Calculated properties

(100) CoSiV surface (Pnma, orthorhombic), d_slab = 11.8 Å / DFT-PBEsol / ⟨dNN⟩: 2.308 Å / slab thickness between the outermost nuclei: 11.56 Å / separation of the closest pair of atoms: 2.212 Å
BeBr₂ (P3₁21, trigonal), neutral Br vacancy (V_Br), 27 atoms per supercell / DFT (LDA) / total magnetic moment per cell: 1 μ_B / max. atomic spin moment ms: 0.113 μ_B